Formula & Space group & Case & Method & Result & experiment \\
\hline
RuCo$_5$Ni & Cm & (010)-oriented surface, 5.1 Å thin film & DFT (PBE) & γ$_{surf}$ 2.4 J m-2 & - \\
FeCoNi$_2$B$_2$ & Fmm2 & (110)-oriented surface, 3.6 Å thin film & DFT-LDA & vacuum work function 4.6 eV & - \\
TiSiGe & P2/c & (001)-oriented surface, 6.3 Å thin film & SevenNet-l3i5 (machine-learned potential) & γ$_{surf}$ 1.5 J m-2 & - \\
W2Mo2S7Se & P3m1 & - & PBE+D3(BJ) & cell parameter a 3.165 angstrom; lattice parameter c 24.37 angstrom & - \\
Ni2GeSi & P21/m & - & optB88-vdW & DOS near E$_F$ (about ±0.4 eV) 0.322 states/eV per atom & - \\
La$_2$Pt$_4$Ga$_3$Al$_3$ & P6/mmm & - & PET-MAD-S 1.6 (machine-learned potential) & E$_{form}$ -1.0 eV per atom & - \\
Y$_2$ScAlN$_4$ & R$\bar{3}$m & carbon-for-nitrogen substitution (C$_\text{N}$) (next to 3 Al and 3 Y), 1-in-16 replacement & MACE-MPA-0 (machine-learned potential) & ΔE$_{sub}$ 3.2 eV & - \\
wurtzite CdS & P6$_3$mc & - & PBE0@PBE & computed smallest valence-to-conduction band gap at the same k-point 2.868 eV & band gap = 2.42 eV (hexagonal) \\